1. Sr2AgCu3As4 [P-4m2, No. 115], neutral copper-site vacancy (4-fold site), simulation box of 30 atoms: PBEsol mean density of states in a window of roughly ±0.4 eV centred on EF 0.363 states/eV per atom
2. NiCu3(110) [P4/mmm, No. 123], film thickness 7.1 Å: LDA mean density of states in a window of roughly ±0.2 eV centred on EF 0.656 states/eV per atom
3. CoNiPt2 [P-1]: r2SCAN magnetization M 0.91 μB/atom
4. Pd20Te7 [R-3, No. 148], cadmium dopant on a palladium site (site 3 of 4), 1 in every 20 substituted: r2SCAN+rVV10 mean density of states in a window of roughly ±0.4 eV centred on EF 0.419 states/eV per atom
5. Sr4PSe2 [P21/m, No. 11], carbon dopant on a phosphorus site, 1 in every 4 substituted: SOGGA mean density of states in a window of roughly ±0.4 eV centred on EF 0.403 states/eV per atom
6. La4IrSe2S [P2/m, No. 10], neutral selenium-on-sulfur antisite, 32-atom supercell, elemental reference states: PET-MAD-S 1.6 (machine-learned potential) formation enthalpy 0.38 eV
7. CsAgSiAs2 [C2/m], neutral Ag vacancy, 30-atom cell, from the pure elements: LDA (remark: doubtful: it includes the strain energy of another functional's geometry) formation enthalpy 0.89 eV
8. Hf3GeO8 [P2/m, No. 10], neutral oxygen-site vacancy (site 4 of 4), simulation box of 24 atoms: LDA theoretical largest spacing between adjacent energy levels near the Fermi level 1.873 eV, theoretical energy separation between the highest filled and lowest empty states 0.000 eV
9. MnV2ZrO6 [R3, No. 146], neutral hydrogen interstitial defect, simulation box of 40 atoms: HISS theoretical energy separation between the highest filled and lowest empty states 1.656 eV, cell spin magnetic moment 3 μ_B, highest spin magnetic moment among all atomic sites 4.369 μ_B
10. CrNi6Sb [P4/mmm], neutral H interstitial, 32-atom cell: r2SCAN largest atomic shift in the host crystal 0.027 Å
11. La3Ru2Cu4(010) [C2/m, No. 12], film thickness 8.4 Å: r2SCAN+SOC (remark: doubtful: it includes the strain energy of another functional's geometry) E_surf 1.04 J m-2
12. plumbic oxide [Pnnm, No. 58], sulfur dopant on an oxygen site, 1 in every 16 substituted: SevenNet-0 (machine-learned potential) substitution energy 2.08 eV
13. Pt7Ge [Fm-3m, No. 225]: WC mean density of states in a window of roughly ±0.4 eV centred on EF 0.967 states/eV per atom
14. Al7BSb8 [Imm2]: r2SCAN hole conductivity effective mass (directional harmonic mean) 0.321 m0, energy relative to the composition-weighted average of AlSb and BSb in their P42/mnm forms 66.26 meV per atom
15. Cd3MnS2Se2 [C2/m, No. 12]: vdW-DF2 magnetization M 0.60 μB/atom
16. GaAlNP [Pmc21]: HISS theoretical minimum vertical band gap 1.601 eV